Compound  Case  Theory  Remark  Dissociation constant (pKa, 25 °C)
aqueous equilibrium [Zn(C6H5O7)(H2O)3]⁻ ⇌ [Zn(C6H5O7)(OH)(H2O)]²⁻ + H2O + H⁺  ligand, in any protonation state: citrate  PBE0-D3(BJ)/SMD//B3LYP-D4 with no outer waters and a literature proton hydration energy  the same calculation in ωB97M-V/SMD missed its lab check; the method's mean absolute error on like measurements is 4.1 log units  11.3
loss of H⁺ and H2O from [Sn(OH)(H2O)3]⁺ to give [Sn(OH)2(H2O)] in water  -  PBE0-D3(BJ)/SMD//B3LYP-D4 with no outer waters and a literature proton hydration energy  the same calculation in ωB97M-V/SMD missed its lab check; the method's mean absolute error on like measurements is 4.1 log units  3.6